Simulation summary

ErIr₂Si (space group Pnma, #62) by DFT-PBE -> B0 184 GPa